formula  space group  theory  Im ε_inter at ħω = 3 eV  Im ε_inter at ħω = 5 eV
Mg2Zn2Ga3  C2/m  DFT-r2SCAN  10  2.1